DFT results

a collision-limit estimate on r2SCAN-D4//PBE0-D3(BJ) with Lindemann falloff gives the gas-phase reaction Al(C2H5)Cl2 → Al(C2H5)Cl + Cl (remark: not checked against measurements) a log10(k_max / s⁻¹) at 300 °C in 100 Pa N2, with k_max an upper bound on the rate constant of -27.3.
transition-state theory on CCSD(T)//PBE0-D3(BJ) with Lindemann falloff gives the gas-phase reaction Al(CH3CH(CH2)CH3)2(MeCp) → Al(CH3CH(CH2)CH3)(MeCp)(CH3) + CH3CHCH2 (remark: the same calculation in ωB97M-V missed its lab check on main-group rates; a bond opens before this saddle, over an unknown barrier) a log10(k_max / s⁻¹) at 300 °C in 100 Pa N2, with k_max an upper bound on the rate constant of -3.6.